Simulation summary

Calculations on Re2IrAl3Ge2 (P4mm) with DFT-r2SCAN yield a volume of 14.2 Å³ per atom.

With DFT-r2SCAN, we obtain for Sc2NbVIr4Sb4 (I-4) a net magnetic moment of 0.00 μB per atom.

Calculations on In5Te6 (C2/m) with r²SCAN+rVV10 yield a bulk modulus of 44 GPa.

With HSE06+D3, we obtain for As2Te2Se (R-3m) an electronic permittivity of 27.08, a lowest optical vibration at Γ of 53 cm⁻¹ and a highest vibration at Γ, with the longitudinal shift of 241 cm⁻¹.

With DFT-r2SCAN, we obtain for the strontium hafnium sulfide(10-17) surface (R-3) a surface energy of 0.54 J/m².

With DFT-r2SCAN, we obtain for HfTi3OsIr3Sb4 (R3m) a resistivity at 300 K of a square wire 8 nm wide in r2SCAN of 97.3 μΩ cm.

Calculations on Ta3V3C (I4_1/amd) with DFT-r2SCAN yield a density of 11.68 g/cm³, an energy above competing phases of 166 meV/atom, a cohesive energy of 6.70 eV/atom and a states at Fermi level of 0.50 per eV per atom.

Calculations on K2CuCdSiAs3 (Pm) with r²SCAN+rVV10 yield a volume of 29.2 Å³ per atom.